DFT results

When the (1 0 0) facet of MgGa2SiP4 (I-4) is calculated with the study of adsorption in HSE06 (starting from r2SCAN's structures), the adsorption energy of H by HSE06 is -0.37 eV.
When the (2 0 -1) facet of MoAlSi (C2) is calculated with the study of adsorption in HSE06 (starting from r2SCAN's structures), the adsorption energy of H by HSE06 is -0.47 eV, the adsorption energy of N by HSE06 is -1.19 eV and the adsorption energy of H less that of N by HSE06 is 0.71 eV.